First-principles data

the Lu-Ir-Au-Ag compound Lu4IrAuAg2 [R-3m, No. 166] (-3.6% uniaxial deformation along [0001], cell otherwise fixed) was studied in PBEsol, where its mean nearest-neighbor separation equals 2.823 angstrom, its min. Ag–1NN distance equals 2.840 angstrom and its distance from Ag to its farthest first-shell neighbor equals 3.421 angstrom.